Calculated properties

CoAl₂O₄ (cobalt aluminum oxide) in Fd-3m, #227, neutral vacant Al site, 28-atom supercell
functional: hybrid DFT (HSE06)
calculated E_gap (HOMO-LUMO): 0.000 eV

GeN₄Si₂ in P2₁/m, #11
functional: HSE06@PBE
calculated bandgap energy: 5.00 eV

LuNaSSe in I41md, (100) surface, 11.2 Å film
functional: DFT (r2SCAN)
E_surf: 0.40 J/m²

W₅Mo intermetallic in Cmmm, #65, (010)-oriented surface, 4.5 Å thick
functional: DFT (PBE)
near-Fermi-level density of states (DOS, window half-width ≈ 0.2 eV): 1.029 states/eV per atom

AlN in F-43m
functional: DFT (PBEsol)
mean clamped-ion dielectric constant: 4.681
polarization-averaged long-wavelength refractive index: 2.163
birefringence Δn (ne − no): 0.000
experiment: electronic permittivity = 4.2 (zinc blende); AlN (wurtzite, P63mc): refractive index = 2.15 (300 K, infrared)

VReSi₄ (vanadium rhenium silicide) in C2/m, #12, (100)-oriented surface, 15.4 Å thick
functional: DFT (PBE)
E_surf: 2.32 J/m²

Sc2TiSiO7 in Cm, (010) surface, 4.3 Å film
functional: WC
remark: doubtful: it includes the strain energy of another functional's geometry
E_surf: 1.50 J/m²

AsIn₃P₂ in Pmm2, #25, neutral As interstitial, 24-atom supercell
functional: DFT (r2SCAN)
largest displacement magnitude among host-lattice atoms: 1.396 angstrom